We ran HSE06 on Cs₂Po₂O₅ (Amm2, no. 38) and found that its volume is 22.7 Å³/atom.